DFT results

r2SCAN gives substitutional V on the Si site at the C core of the basal 90° Shockley partial dislocation in SiC (carborundum) (P6₃mc, hexagonal) (4H polytype, Burgers vector 1/3⟨1-100⟩, line along ⟨11-20⟩, glide plane (0001), core structure: glide set, with the single-period reconstruction, one defect per 12.3 Å of line) a distance from V to its nearest atom (at the core, charge 0) of 1.88 Å, a Löwdin charge of V (at the core, charge 0) of 1.08 e, a Hirshfeld moment of V (at the core, charge 0) of 0.92 μB, a distance of its best site from the core's centre (charge 0) of 1.5 Å and an excess Voronoi volume of its best site in the clean core (charge 0) of 2.7 %.
ωB97M-V/C-PCM//B3LYP-D4 gives the aqueous oxidation of the Si-Ge bond of Si(OH)3-Ge(SiH3)3 (a cluster model of SiGe) by peracetic acid (3 further explicit waters, etchant at 1 mol/L, multistep oxidation) (remark: this method missed its lab check; the change with temperature is unreliable; ωB97M-V's barriers for Ge and SiGe are far above those from measured etch rates) a log10 of the Eyring rate per bond in s⁻¹ (80 °C, 1 mol/L of etchant) of -0.8.
DD-r2SCAN gives a Pd dopant on a Sn site (PdSn) in rutile tin(IV) oxide (in its lowest form at each charge) (remark: the supercell may bias an open shell's anisotropy; not checked against measurements) a lowest principal value of the elastic dipole (positive if it expands the crystal) (charge -1, Fermi level at the valence band top) of -2.1 eV, a middle principal value of the elastic dipole (positive if it expands the crystal) (charge -1, Fermi level at the valence band top) of -1.2 eV and a highest principal value of the elastic dipole (positive if it expands the crystal) (charge -1, Fermi level at the valence band top) of 5.2 eV.
r2SCAN gives amorphous W₆₄B₂₀N₁₆ with one added V atom (relaxed from the largest voids, mean over sites) (remark: a learned potential made the glass) a Bader charge of V (at rest) of 1.14 e, a Bader volume of V (at rest) of 8.7 Å³, a magnetic moment of V (at rest) of 0 μB and a distance from V to its nearest atom (at rest) of 2.01 Å.
PBEsol on HSE06 geometries gives an O vacancy with added 2 H (charge -2; 0.1 Å into the amorphous SiO2 from the interface; nearest its centre are Si at 1.0 Å, H at 1.4 Å and H at 1.5 Å) in a stack of orthorhombic Hf₀.₅Zr₀.₅O₂(100) slab supported on non-crystalline SiO₂ (remark: atoms' shifts narrowly missed their lab check; one small model of the interface; the alloy is an ordered stand-in) an initial-state O 1s binding-energy shift caused by the defect (one atom 2.7 Å from the defect's centre) of -1.49 eV, an initial-state O 1s binding-energy shift caused by the defect (one atom 2.9 Å from the defect's centre) of -0.22 eV, an initial-state Si 2p binding-energy shift caused by the defect (one atom 3.0 Å from the defect's centre) of -0.73 eV, an initial-state O 1s binding-energy shift caused by the defect (one atom 3.1 Å from the defect's centre) of -0.59 eV, an initial-state O 1s binding-energy shift caused by the defect (one atom 3.2 Å from the defect's centre) of -0.39 eV and an initial-state O 1s binding-energy shift caused by the defect (one atom 3.4 Å from the defect's centre) of -0.50 eV.
HSE06 predicts that the O-site F dopant in a-InGaZnO₄ (at an O site originally bonded to Ga at 1.86 Å, Ga at 1.90 Å, Zn at 2.06 Å, In at 2.29 Å) (remark: a learned potential made the glass; not checked against measurements; one site in one model) has a Fermi level, counted upwards from the conduction band minimum, at which the ion takes two electrons and parts into a neutral O vacancy and a distant ion (charge +1) of 0.50 eV.
LAK on r2SCAN geometries gives a Ga atom (bonded to 4 O; 3.01 Å from the defect) at an O vacancy holding one H (charge +1; as H on metal; the missing O was bonded to 3 Ga; nearest metals Ga at 1.7 Å, Ga at 1.9 Å, Ga at 2.3 Å, Ga at 3.0 Å and Ga at 3.7 Å) in amorphous Ga2O3 (remark: such values missed their lab check; a learned potential made the glass) a quadrupole coupling C_Q of ⁷¹Ga of 14.7 MHz.
r2SCAN on r2SCAN+rVV10 geometries predicts that an O atom (in C7H9O3Ru; bonded to O and C; one of 2 alike) of the adsorbed product of the step O-Ru(EtCp)* + O3 → O-Ru(EtCpO3)* (earlier: Ru(EtCp)(dmpd) binds at O-H and loses dmpd as Hdmpd; dmpd = 2,4-dimethylpentadienyl) on hydroxylated α-cristobalite SiO₂(101) (single silanols, 4.9 OH/nm²) (coverage 0.61 per nm²) (remark: the product may have lower forms) has a Bader charge of O (ground state) of -0.53 e and a range of the initial-state O 1s shifts over the like atoms (highest less lowest) of 0.18 eV.
rev-vdW-DF2 on r2SCAN+rVV10 geometries predicts that the reaction Si-N + CH3OH → Si-OCH3 + H-N of one molecule with one Si-N bond in amorphous SiOCN with 11% H (modelled as Si40O40N18C10H14) (mean over 3 typical bonds) (remark: the same calculation in r2SCAN+rVV10 missed its lab check on reaction energies; the glass is a bond-switching model; at some sites the attacked bond doesn't fully break) has a reaction energy (from the free gas and the empty glass, negative if favourable) of 1.28 eV.
PBEsol predicts that wurtzite AlN with Zn on 16.7% of the cation sites and Zr on 16.7% of the cation sites ((0001) film at +3% biaxial strain, one quasi-random Al32Zn8Zr8N48 cell, uniform polarization reversal through the layered hexagonal structure) (remark: not checked against measurements) has a switching barrier of 120.7 meV per formula unit, an energy of the reversed state relative to the start, with the dopants left in place of -6.5 meV per formula unit and a spontaneous polarization (half the charge switched along c) of 99.0 μC/cm².
r2SCAN gives an O atom (bonded to 2 In and 1 Ga; 3.53 Å from the defect) at interstitial H (charge -1; as a hydroxyl; nearest metals Ga at 2.4 Å, In at 2.5 Å, In at 2.6 Å, Ga at 2.6 Å and Ga at 2.8 Å) in a-In-Ga-O (cation ratio In:Ga = 1:1) (remark: such values missed their lab check; a learned potential made the glass; it may ionize in a larger cell; metals trap two of the electrons, and in HSE06 such forms are almost never as stable as charge +1; includes a lasting rearrangement of the glass) a quadrupole coupling C_Q of ¹⁷O of 5.61 MHz and a field-gradient asymmetry η of 0.17.
optB88-vdW//rev-vdW-DF2 gives the reaction HCOOH* → CHOH* + O* on Ru(0001) precovered with 2.5 acac per nm² (1.59 nm² cell, acac: acetylacetonate) (remark: not checked against measurements) a reaction energy (each species adsorbed separately) of -0.77 eV.